Calculated properties

W2Bi2O9 (Pbcn, #60), V_W center by r²SCAN with HSE06 band edges => N_unpaired (q = 0) 0.00, N_unpaired (q = -1) 1, N_unpaired (q = -2) 2, N_unpaired (q = -3) 1, N_unpaired (q = -4) 0.00, N_unpaired (q = -6) 0.00
α-quartz SiO2 (P3221), B on Si's site next to interstitial Na by HSE06 (remark: the host may rearrange around B_Si–Na_i(-2); some electrons of B_Si–Na_i(-2) may be the host's own; the host may rearrange around Na_i(-1)) => binding energy (positive if bound) for EF at the CBM 0.01 eV
AlCu2BSe4 (I-4, #82), H_i center, at the defect's most favorable μ limit by r²SCAN with HSE06 band edges => defect formation enthalpy with the Fermi energy at midgap 1.15 eV
InO (I4/mmm), S on O's site by r²SCAN with HSE06 band edges => (+2/0) transition level above the valence band 0.59 eV, (+2/0) transition level below the conduction band 1.05 eV